Calculated properties

## ordered Si0.5Ge0.25Sn0.25 (P-4m2, tetragonal)
PET-OMAD-S (machine-learned potential) results
remark: without LO-TO splitting
top optical phonon: 369 cm-1

## Ge4SF6 (R3, rhombohedral), at 3 GPa
r2SCAN+D3(BJ) results
remark: without LO-TO splitting
top optical phonon: 501 cm-1

## Li2PtO3 (lithium platinate) (C2/m, monoclinic), at 5 GPa
GGA-PBEsol results
remark: without LO-TO splitting
top optical phonon: 612 cm-1

## Nb8Ni3Ru (C2/m, monoclinic)
GGA-PBEsol results
remark: without LO-TO splitting
top optical phonon: 261 cm-1

## AgTlI2 (I4/mcm), at 2 GPa
r²SCAN results
remark: without LO-TO splitting
top optical phonon: 138 cm-1

## MoPt2Ni (P4/mmm, tetragonal)
r²SCAN results
remark: without LO-TO splitting
top optical phonon: 193 cm-1

## LaYInAl (F-43m), on the lattice of LaYInZn
r²SCAN results
remark: without LO-TO splitting
top optical phonon: 207 cm-1

## ZrNi4Au (F-43m, cubic)
HISS results
remark: without LO-TO splitting
top optical phonon: 374 cm-1

## GaClBr2 (P1, triclinic), at the lattice parameters of InClBr2
r2SCAN+D3(BJ) results
remark: without LO-TO splitting
top optical phonon: 265 cm-1

## Mo6AlGe (Pm-3, cubic)
r²SCAN results
remark: without LO-TO splitting
top optical phonon: 352 cm-1

## Mg2AuGaS4 (I-42m)
GGA-PBEsol results
remark: without LO-TO splitting
top optical phonon: 355 cm-1

## YFI2 (P6_3/mmc, hexagonal)
rVV10 results
remark: without LO-TO splitting
top optical phonon: 281 cm-1

## Ag3SnF7 (Cm)
GGA-PBEsol results
remark: without LO-TO splitting
top optical phonon: 506 cm-1

## TiAu4 (I4/m, tetragonal), +0.75% uniaxial deformation along [100]
r²SCAN results
remark: without LO-TO splitting
top optical phonon: 203 cm-1

## FePtMnNi5 (P4/mmm, tetragonal)
GGA-PBEsol results
remark: without LO-TO splitting
top optical phonon: 277 cm-1

## Li3SbS4 (lithium thioantimonate) (P-43m, cubic)
GGA-PBEsol results
remark: without LO-TO splitting
top optical phonon: 399 cm-1